Calculated properties

crystal & symmetry & system & theory & result & experiment \\
\hline
rhombohedral ordered Hg0.2Cd0.8S0.2Te0.8 & R3m & - & DFT (r2SCAN) & softest optical mode frequency at q = 0 (negative if unstable) 17.57 cm-1 & - \\
ScAuAg & I4mm & -1% uniaxial strain along [110] & hybrid DFT (HSE06) & softest optical mode frequency at q = 0 (negative if unstable) 109.2 cm-1 & - \\
monoclinic ordered In0.5Ga0.5As0.25Sb0.25P0.5 & Pm & under 0.5 GPa & DFT (PBEsol) & softest optical mode frequency at q = 0 (negative if unstable) 41.49 cm-1 & - \\
monoclinic H2SO4 (sulfuric acid) & C2/c & under 6 GPa & rVV10 & softest optical mode frequency at q = 0 (negative if unstable) 41.25 cm-1 & - \\
tetragonal SnTe4Zn2 & I-4 & - & DFT (PBEsol) & softest optical mode frequency at q = 0 (negative if unstable) 49.46 cm-1 & - \\
La3PS2 & Immm & on the lattice of Y3PS2 & DFT (PBEsol) & softest optical mode frequency at q = 0 (negative if unstable) 86.59 cm-1 & - \\
tetragonal ordered Si0.25Ge0.75O2 & P-4 & (001) biaxial strain, ε = +2.4% & DFT (PBEsol) & softest optical mode frequency at q = 0 (negative if unstable) 36.02 cm-1 & - \\
tetragonal lanthanum vanadate & I41/amd & +1% strain applied along the [001] axis & DFT (PBEsol) & softest optical mode frequency at q = 0 (negative if unstable) 82.14 cm-1; lattice thermal conductivity at room temperature, averaged over x, y and z 7.186 W/mK; basal-plane (⊥ c) lattice thermal conductivity at room temperature 6.528 W/mK; c-axis phonon thermal conductivity κ_ph at room temperature 8.503 W/mK; isotopically pure lattice thermal conductivity κ_pure at room temperature, averaged over x, y and z 7.192 W/mK & - \\
hexagonal AlSiZn3 & P63mc & - & DFT (PBEsol) & softest optical mode frequency at q = 0 (negative if unstable) 22.87 cm-1 & - \\
cubic Cu3Ru & Pm-3m & - & SevenNet-0 (machine-learned potential) & softest optical mode frequency at q = 0 (negative if unstable) 144.2 cm-1 & - \\
tetragonal Ir2RhV & P4/mmm & +2% biaxial strain in (110), no Poisson relaxation & PET-OMAD-S (machine-learned potential) & softest optical mode frequency at q = 0 (negative if unstable) 82.17 cm-1 & - \\
tetragonal AlCuNi2 & I4/mmm & (001) biaxial strain, ε = +1% & DFT (PBEsol) & softest optical mode frequency at q = 0 (negative if unstable) 194.8 cm-1 & - \\
monoclinic AuCa4Cu3Ga2 & Cm & (001) biaxial strain, ε = +1% & DFT (r2SCAN) & softest optical mode frequency at q = 0 (negative if unstable) 60.82 cm-1 & - \\
zinc-blende indium(III) nitride & - & (110) biaxial strain, ε = -3% & GFN1-xTB (tight binding) & softest optical mode frequency at q = 0 (negative if unstable) 434.4 cm-1 & - \\
tetragonal CuF2O2Sr2 & I4/mmm & - & hybrid DFT (HSE06) & softest optical mode frequency at q = 0 (negative if unstable) -25.59 cm-1 & - \\
HfSi2GeO8 & Cmm2 & at 3 GPa & DFT (r2SCAN) & softest optical mode frequency at q = 0 (negative if unstable) 57.48 cm-1; average high-frequency dielectric constant 3.859; directionally averaged long-wavelength refractive index 1.964 & - \\
tetragonal Au3NbW2 & P4/mmm & - & DFT (PBEsol) & softest optical mode frequency at q = 0 (negative if unstable) 60.99 cm-1 & - \\
BaYBS4 & C2/m & - & DFT (r2SCAN) & softest optical mode frequency at q = 0 (negative if unstable) -48.76 cm-1; average high-frequency dielectric constant 5.251; directionally averaged long-wavelength refractive index 2.292 & - \\
tetragonal Cu3Ta & P4/mmm & - & DFT (PBEsol) & softest optical mode frequency at q = 0 (negative if unstable) 123.3 cm-1 & - \\
monoclinic Cd2Hg2Mg2S5Te & C2 & +3% [010] uniaxial strain, lateral dimensions fixed & MACE-MPA-0 (machine-learned potential) & softest optical mode frequency at q = 0 (negative if unstable) 10.36 cm-1 & - \\
Ba2H3Br & P-3m1 & +4.5% shear strain between [11-20] and [1-100] & DFT (PBEsol) & softest optical mode frequency at q = 0 (negative if unstable) 67.90 cm-1; average high-frequency dielectric constant 4.566; directionally averaged long-wavelength refractive index 2.137 & - \\
tetragonal LiInS2 (lithium indium sulfide) & I41/amd & - & SevenNet-l3i5 (machine-learned potential) & softest optical mode frequency at q = 0 (negative if unstable) 51.37 cm-1 & - \\
In4GaAs3Sb2 & R3m & at 1.5 GPa & PET-OMat-S (machine-learned potential) & softest optical mode frequency at q = 0 (negative if unstable) 24.45 cm-1 & - \\
monoclinic BaCoO8S2 & C2/m & - & PET-OMat-S (machine-learned potential) & softest optical mode frequency at q = 0 (negative if unstable) 46.29 cm-1 & - \\
rhombohedral AtCa2O6Rb & R-3 & - & PET-MAD-S 1.6 (machine-learned potential) & softest optical mode frequency at q = 0 (negative if unstable) 58.67 cm-1 & - \\
trigonal CsF6GeLi & P312 & (0001) biaxial strain, ε = +1.5% & HISS & softest optical mode frequency at q = 0 (negative if unstable) 46.75 cm-1 & - \\
trigonal ordered Na0.5Li0.5BeP & P-3m1 & - & PET-OMat-S (machine-learned potential) & softest optical mode frequency at q = 0 (negative if unstable) 109.2 cm-1 & - \\
cubic Ca2CdH6 & Fm-3m & - & DFT (PBEsol) & softest optical mode frequency at q = 0 (negative if unstable) -482.3 cm-1 & - \\
hexagonal Al2LaPt3 & P6/mmm & shear strain of +2.25% between the [0001] and [11-20] directions & DFT (r2SCAN) & softest optical mode frequency at q = 0 (negative if unstable) 12.22 cm-1 & - \\
tetragonal ordered PdIn0.5Al0.5 & P4/mmm & - & MACE-MPA-0 (machine-learned potential) & softest optical mode frequency at q = 0 (negative if unstable) 74.65 cm-1 & - \\
CuInTe2 & I-42d & - & DFT (PBEsol) & softest optical mode frequency at q = 0 (negative if unstable) 48.09 cm-1; lattice thermal conductivity at room temperature, averaged over x, y and z 8.403 W/mK; basal-plane (⊥ c) lattice thermal conductivity at room temperature 8.517 W/mK; c-axis phonon thermal conductivity κ_ph at room temperature 8.177 W/mK; isotopically pure lattice thermal conductivity κ_pure at room temperature, averaged over x, y and z 8.530 W/mK & thermal conductivity 4.9 W/(m K) (chalcopyrite, 300 K) \\
Mg5Ti3 & I4/mmm & - & DFT (PBEsol) & softest optical mode frequency at q = 0 (negative if unstable) 135.6 cm-1; basal-plane resistivity due to electron-phonon scattering at room temperature 50.13 μΩ·cm; phonon-limited resistivity along the c axis at room temperature 128.3 μΩ·cm; λ_e-ph 0.440; mean free path of electrons at room temperature 2.477 nm & - \\